Relaxed structures from a DFT study of a free-standing (010) film of 2 cation layers cut from polar orthorhombic (Pca21) Hf0.5Zr0.5O2; polar axis c, Hf and Zr in alternate planes, with 2 × (O replaced by 2 F) on each face per 27 Å² cell

They can include metastable forms, forms that only their symmetry keeps from distorting, and reference structures, such as a clean host or a free molecule. Many lattices were held, and may come from another functional. Learned potentials proposed many of the starting structures, and made any amorphous part.

A film (8 F, 2 Hf, 4 O and 2 Zr atoms), relaxed in r2SCAN+rVV10:
16
Lattice="5.0614 0 0 -0.0189 5.2481 0 0 0 19.3" pbc="T T F"
F 2.732 1.514 7.014
F 2.238 4.165 7.02
F 0.152 1.982 7.534
F 4.858 4.629 7.535
Hf 1.439 0.456 8.244
Zr 3.56 3.076 8.243
O 2.219 2.055 9.371
O 2.76 4.681 9.371
O 0.251 0.584 9.929
O 4.752 3.207 9.928
Hf 1.031 2.184 11.056
Zr 3.952 4.812 11.057
F 2.317 0.658 11.766
F 2.654 3.259 11.764
F 4.799 1.126 12.286
F 0.212 3.723 12.279
